{"formula": "SrZrN2", "sg": "R-3m", "xc": "the RPA on formation and cohesion (on PBEsol's orbitals)", "E_coh (RPA) [eV atom⁻¹]": 5.72}